{"compound": "intermetallic NiAl", "space_group": "Pm-3m, #221", "system": "N at a vacancy of Ni near Ni on Al's site", "method": "PBEsol", "remark": "not checked against measurements", "formation energy relative to the most stable N site in the extreme Ni-rich limit, where a native defect has zero formation energy [eV]": 0.02, "formation energy relative to the most stable N site in the extreme Al-rich limit, where a native defect has zero formation energy [eV]": 1.95, "E_f − E_f,min for N sites at mid-range chemical potentials [eV]": 0.95}
{"compound": "clean β-Ga2O3(010) slab", "system": "ordered monolayer of the amine C18H39N (R-NH2 → RNH2*, R = octadecyl), 1.46 molecules per nm², 1 per cell", "method": "r2SCAN+rVV10 on rev-vdW-DF2 geometries", "remark": "this kind of calculation missed its lab check; such changes were mostly too negative", "work function shift relative to the uncoated surface, from the vacuum potential step in the absence of band bending [eV]": -1.01}
{"compound": "W", "space_group": "Im-3m", "system": "ordered alloy with Os on 1 of 16 W sites, neutral W15Os cell of symmetry Pm-3m, in tension along [100], other stresses relaxed", "method": "r2SCAN", "elastic strain energy per atom under a tensile strain of 1% [meV atom⁻¹]": 2.0, "elastic strain energy per atom under a tensile strain of 2.5% [meV atom⁻¹]": 11.9, "elastic strain energy per atom under a tensile strain of 5% [meV atom⁻¹]": 44.6, "elastic strain energy per atom under a tensile strain of 7.5% [meV atom⁻¹]": 93.6, "elastic strain energy per atom under a tensile strain of 10% [meV atom⁻¹]": 153.4, "elastic strain energy per atom under a tensile strain of 12.5% [meV atom⁻¹]": 217.9}
{"compound": "Hf at the Si site near the interface of orthorhombic Hf0.5Zr0.5O2(100) on a-SiO2", "system": "1.2 Å into the amorphous SiO2 from interface 2, at a site bonded to 4 O", "method": "HSE06", "remark": "one site in one model; its rebonding leaves an atom further out short of a bond; involves a charge at which the stack's own anions bond to each other; this method missed its lab check", "spacing of the (q/q−1) and (q+1/q) charge transition levels, U_eff = ε(q/q−1) − ε(q+1/q), at q = +1 [eV]": -0.60}
{"compound": "adsorbate-free Ru (0001) facet", "system": "C atom (bonded to O and 2 C, and to Ru of the surface; C-O 1.39 Å, C-C 1.46 to 1.51 Å, C-surface Ru 2.32 Å; one of 2 alike) of intact adsorbed Ru(acac)3, coverage 0.63 per nm²", "method": "r2SCAN+rVV10", "remark": "partly dissociated, with a bond stretched by over 18%", "vertical offset Δz from the highest non-H atom of the pre-adsorption surface [Å]": 2.1}
{"compound": "In-Ga-O in the amorphous phase (In:Ga at. ratio 1:1)", "system": "O atom (bonded to 2 In and 1 Ga at 1.93 to 2.12 Å), defect-free, quenched sample 5", "method": "LAK on r2SCAN geometries", "remark": "such values missed their lab check; a learned potential made the glass", "C_Q (e²qQ/h) of ¹⁷O [MHz]": 2.27}
{"compound": "gaseous ZnEt2", "system": "name: diethylzinc (DEZ)", "method": "binary-encounter-Bethe (BEB) theory on G0W0 levels//ωB97X-D3(BJ)", "remark": "not checked against measurements", "electron-impact total ionization cross section (TICS) at 10 eV [Å²]": 0.204, "electron-impact total ionization cross section (TICS) at 12 eV [Å²]": 0.695, "electron-impact total ionization cross section (TICS) at 15 eV [Å²]": 2.34, "electron-impact total ionization cross section (TICS) at 20 eV [Å²]": 5.75, "electron-impact total ionization cross section (TICS) at 30 eV [Å²]": 10.7, "electron-impact total ionization cross section (TICS) at 50 eV [Å²]": 14.7}
{"compound": "aqueous-phase hydrolysis of the Ge-O linkage by water in the Ge(SiH3)3-OH cluster representing SiGe", "system": "3 further explicit waters, in pure water, direct path with no adduct", "method": "LC-ωPBE-D3(BJ)/SMD//B3LYP-D4", "remark": "this method missed its lab check", "Gibbs energy of activation at 25 °C taken as the largest increase from the reactants or any preceding minimum [kJ mol⁻¹]": 108.3, "log10 of the Eyring rate constant per bond (s⁻¹) in pure water at 25 °C": -6.2}
{"compound": "Rh(111) (clean surface)", "system": "ordered monolayer of the thiol C12H23F3S (R-SH → RS* + ½ H2, R = 12,12,12-trifluorododecyl), 4.6 molecules per nm², 2 per cell", "method": "optB88-vdW on rev-vdW-DF2 geometries", "remark": "not checked against measurements", "grafting energy per molecule from the vapour onto the ungrafted surface (favourable when negative) [eV]": -3.30}
{"compound": "diamond cubic Si", "system": "Au-Fe pair (Au_Si–Fe_i), charge -1, spin 2, about Cs symmetry, nucleus: Fe with 9 Si at 2.41 to 2.88 Å and 1 Au at 2.53 Å, part of the defect and with the most spin", "method": "PBEsol on HSE06 geometries", "remark": "the ground state is unsure; another electronic state than HSE06's; not a gapped ground state in this method", "Voronoi spin population of the atom [electrons]": 2.195}
{"compound": "polar o-phase (Pca21) HfO2 (010) film with 6 layers of metal ions and vacuum on both sides", "system": "polar axis c, 2×1 cell, bare, doped with 1 Ti for Hf per 53 Å² cell, dopants in the second cation layer at the face with the higher vacuum level before doping", "method": "LDA on r2SCAN+rVV10 geometries", "remark": "the same calculation in r2SCAN+rVV10 missed its lab check", "E_seg (vs. middle of the film, negative = favorable) [eV per Ti]": -0.403}
{"compound": "a regular As-As bond with added S near the interface of Al2O3 on As-terminated In0.5Ga0.5As(001)", "system": "1.2 Å into the In0.5Ga0.5As from interface 1, the upper As-terminated (001) face of In0.5Ga0.5As against Al2O3", "method": "TASK", "remark": "one site in one model; the passivant doesn't stay bonded at the defect; includes a wider rearrangement of the stack; the same calculation in HSE06 missed its lab check", "+1/0 trap level above the In0.5Ga0.5As valence band edge [eV]": 0.14, "0/-2 trap level above the In0.5Ga0.5As valence band edge [eV]": 0.76}